{"formula": "D023-ZrGa₃", "case": "(100) face, 10.0 Å film", "xc": "PBE", "γ_surf [J/m²]": 1.28}
{"formula": "titanium aluminum nitride TiAlN₂", "sg": "P3m1", "case": "(112̄0) face, 4.7 Å film", "xc": "r2SCAN", "work function [eV]": 3.02}